DFT results

Within HSE06, the point defect V_S^{0} (site 1 of 6) in Ge3Bi2S6 in R3m (33-atom cell, from the pure elements) (remark: doubtful: it includes the strain energy of another functional's geometry) is found to have a formation energy of 1.47 eV.
A neutral Pt-on-Mg antisite in MgPt3 in Pm-3m (32-atom cell, Pt-rich) was studied in r²SCAN+SOC (remark: doubtful), where its formation energy equals -0.10 eV.
Within r2SCAN, the point defect V_O^{0} (next to 1 Ir) in IrLa6O12 in R-3 (38-atom cell, from the pure elements) is found to have a formation energy of 3.11 eV.
The point defect V_Au^{0} (site 1 of 2) in Au3Zr in Pmmn (32-atom cell, Zr-rich) was studied in HSE06 (remark: doubtful: it includes the strain energy of another functional's geometry), where its formation energy equals 0.78 eV.
A neutral Nb vacancy (site 2 of 2) in Nb3W4Mo in P4/mmm (32-atom cell, from the pure elements) was studied in HSE06 (remark: doubtful: it includes the strain energy of another functional's geometry), where its formation energy equals 5.65 eV.
The point defect O_i^{0} in BiTa3K4O12 in Im-3m (40-atom cell, from the pure elements) was studied in r2SCAN, where its formation energy equals 2.53 eV.
Within PBEsol, the point defect V_Mg^{0} (site 2 of 3) in GaIn3Mg4Ba2 in P-4m2 (30-atom cell, from the pure elements) is found to have a formation energy of 1.19 eV.
A neutral Pd-on-P antisite in BaPdP in P-6m2 (24-atom cell, from the pure elements) was studied in r²SCAN+SOC (remark: doubtful: it includes the strain energy of another functional's geometry), where its formation energy equals 1.83 eV.
A neutral Pb vacancy in YbCuPbSe3 in Cmcm (36-atom cell, from the pure elements) was studied in MACE-MPA-0 (machine-learned potential), where its formation energy equals 2.23 eV.
Within PBEsol, the point defect Zr_Nb^{0} in Al2NbZr3C2 in P3m1 (32-atom cell, from the pure elements) is found to have a formation energy of -0.34 eV.
The point defect Ni_Ti^{0} in Cu3Ni3Ti2 in R32 (32-atom cell, from the pure elements) was studied in MACE-MPA-0 (machine-learned potential), where its formation energy equals 1.42 eV.
The point defect Ti_Hf^{0} (site 3 of 3) in W3Ti2Hf3C4 in P3m1 (48-atom cell, from the pure elements) was studied in SG4 (remark: doubtful: it includes the strain energy of another functional's geometry), where its formation energy equals 0.13 eV.
Within r²SCAN+D3(BJ)+SOC, the point defect H_i^{0} in MoTiW2S8 in P3m1 (48-atom cell, from the pure elements) (remark: doubtful: it includes the strain energy of another functional's geometry) is found to have a formation energy of 0.12 eV.
The point defect V_P^{0} in Ga4N3P in R3m (32-atom cell, from the pure elements) was studied in HSE06 (remark: doubtful: it includes the strain energy of another functional's geometry), where its formation energy equals 0.75 eV.
Within HSE06, the point defect v_Se^{0} (site 1 of 3) in a sheet of V2Se3 (30-atom cell, V-rich) (remark: doubtful: it includes the strain energy of another functional's geometry) is found to have a formation energy of 1.85 eV.
The point defect O_i^{0} in In2Sc2S in R-3m (35-atom cell, from the pure elements) was studied in SevenNet-0 (machine-learned potential), where its formation energy equals -3.94 eV.
A neutral O vacancy (site 1 of 3) in Sr2LaTaO6 in P21/c (40-atom cell, from the pure elements) was studied in HSE06 (remark: doubtful: it includes the strain energy of another functional's geometry), where its formation energy equals 6.64 eV.
The point defect C_i^{0} in RhBa2 in P-3m1 (36-atom cell, Ba-rich) was studied in WC (remark: doubtful: it includes the strain energy of another functional's geometry), where its formation energy equals -0.11 eV.
Within PBEsol, the point defect V_Al^{0} in AlInY2N4 in Pm (32-atom cell, from the pure elements) is found to have a formation energy of 7.89 eV.
Within r2SCAN, the point defect V_Ru^{0} (next to 1 Ni, 5 Ru and 7 Ta) in NiRu6Ta5 in Immm (24-atom cell, from the pure elements) is found to have a formation energy of 1.92 eV.
The point defect V_As^{0} (site 3 of 4) in Ga3PAs2 in Pm (24-atom cell, from the pure elements) was studied in PET-MAD-S 1.6 (machine-learned potential), where its formation energy equals 3.49 eV.
The point defect V_Pt^{0} in Pt2FeTi in P4/mmm (32-atom cell, from the pure elements) was studied in r2SCAN (remark: doubtful), where its formation energy equals 2.91 eV.
Within SevenNet-l3i5 (machine-learned potential), a neutral Ni vacancy in NiCu7 in P2/m (32-atom cell, Ni-rich) is found to have a formation energy of 1.03 eV.
The point defect V_S^{0} (site 2 of 2) in TiKS2 in R3m (28-atom cell, from the pure elements) was studied in r2SCAN, where its formation energy equals 3.81 eV.